According to r2SCAN+rVV10, the band of the symmetric C-H stretch of CH3 bonded to Si (3 modes per cell) at the reacting site after the step Ge-H* + SiMe3(NMe2) → Ge-SiMe3* + HNMe2 on Ge(111) with a full monolayer of H in on-top sites (simulation cell of 1.2 nm²) (remark: the product may have lower forms) has a mean internuclear distance r of the bonds taking part in the stretch of 1.095 Å and a bond-projected interatomic force constant in Cartesian coordinates of 29.9 eV/Å².
At the rev-vdW-DF2 level, the band of the rock of CH3 bonded to N (mixed with the antisymmetric N-C stretch of CH3 bonded to N; the 4th highest in wavenumber of 4 such; one mode per cell) at the reacting site before the step NMe2* → NMe* + CH3* (earlier: NMe2 is adsorbed alone) on bare Mo(110) (1.1 nm² cell) (remark: not checked against measurements) shows an IR intensity per cell from the dynamic dipole normal to the surface of 0.0 km/mol.
At the optB86b-vdW on r2SCAN geometries level, molybdenum at an interstitial site in NV2 (P-31m) (remark: not checked against measurements) shows an E_sol(Mo) vs. bulk Mo of 6.12 eV.
According to r2SCAN on HSE06 geometries, silicon-site silver in β-N4Si3 (charge 0, spin 3/2, about Cs symmetry, nucleus: N with 2 Si at 1.73 Å and 1 Ag at 1.97 Å, with the most spin) (remark: in a test radical the isotropic part was over 25% off the all-electron value) has an isotropic hyperfine parameter A_iso of ¹⁴N of 20.8 MHz and a ¹⁴N anisotropic hyperfine constant b (A∥ = a + 2b) of -6.25 MHz.
According to hybrid DFT (HSE06), indium-site iridium in c-In2O3 (charge +2, spin 1, on the In site with 6 O at a mean 2.18 Å, about Ci symmetry, nucleus: In with 6 O at 2.10 to 2.41 Å, 3.39 Å from the atom with the most spin, mean of 2 alike) (remark: the isotropic part lacks core polarization) has a Fermi contact hyperfine parameter a of ¹¹⁵In of 36.7 MHz and an anisotropic ¹¹⁵In hyperfine interaction constant b (A∥ = a + 2b) of 4.07 MHz.
According to DFT (r2SCAN), N_2O≡Si dangling bond near the Si(001)/Si4O5N2 interface (1.9 Å into the amorphous Si4O5N2 from interface 1, total charge 0, reaction: Si-H + H2S → Si-SH + H2) (remark: one path at one site in one model; an end point may not be fully relaxed; not checked against measurements) has an ETS − EIS of 2.21 eV.
At the LDA on r2SCAN+rVV10 geometries level, a vacuum-separated ZrO2 (001) slab containing 6 cation planes and constructed from the non-centrosymmetric orthorhombic structure (space group Pca2_1) (P along c, 1×2 supercell, 2 × (OH⁻ on the P+ face, H⁺ on the P− face), 1 Y_Zr and 1 H_i per 53 Å² cell, dopants in the surface cation layer of the P− face) (remark: the same calculation in r2SCAN+rVV10 missed its lab check) shows an yttrium segregation energy with respect to the slab center (negative values favor segregation) of -1.291 eV per Y.
According to RPBE//r2SCAN+rVV10, the reaction Te(C2H5)2(g) → TeC2H5* + C2H5* (dissociative adsorption; TeC2H5 goes to the Ga atom and C2H5 to the P atom) at two bonded surface atoms (bare Ga and bare P) on pristine GaP(110) (simulation cell of area 1.25 nm²) (remark: not checked against measurements) has a pre-reaction adsorption energy (negative = energetically favorable) of -0.36 eV and a reaction energy ΔEr with respect to the isolated reactants of -0.56 eV.
According to BEEF-vdW on rev-vdW-DF2 geometries, an ordered monolayer of the phosphonic acid C7H9O3P (R-PO(OH)2 → RPO3H* + ½ H2, R = benzyl) on bare (111)-oriented nickel surface (molecular coverage 4.81 nm⁻², 2 per periodic cell) (remark: not checked against measurements) has a per-molecule reaction energy ΔEr (from the uncoated surface and gaseous reactant, ΔEr < 0 favorable) of -1.10 eV and a bare-substrate work function of 5.28 eV.
According to DFT (r2SCAN), an α-In2Se3 monolayer (at -2% biaxial strain, in a form with sixfold metals and the middle anion off-centre, on the polar form's lattice) (remark: not checked against measurements) has a total energy referenced to the polar state of 5.60 meV per 5-atom cell.
According to DFT (r2SCAN), an O atom (neighbours Ga at 1.82 Å (which has 4 O), Ga at 1.90 Å (3 O), Zn at 1.98 Å (4 O); 2.97 Å from the defect) at an O vacancy with one H 2.1 Å away (charge -1; as H on metal; the missing O was bonded to 3 Ga; the metals nearest to the vacant site are Ga at 1.5 Å, Ga at 1.6 Å, Ga at 2.1 Å, Ga at 3.2 Å and Zn at 3.3 Å) in amorphous Ga-Zn oxide (Ga:Zn = 5:1) (remark: such values missed their lab check; a learned potential made the glass; metals trap two of the electrons) has a C_Q(¹⁷O) of 5.23 MHz and an asymmetry parameter η of the electric field gradient tensor of 0.32.
According to rev-vdW-DF2, the reaction Si3H8* → SiH3SiH2SiH2* + H* on Ru/Si-terminated CsCl-type RuSi(110) precovered with 14.4 Si per nm² (0.97 nm² cell) (remark: not checked against measurements; the surface itself rearranges) has a ΔE_rxn (species adsorbed separately) of -0.44 eV.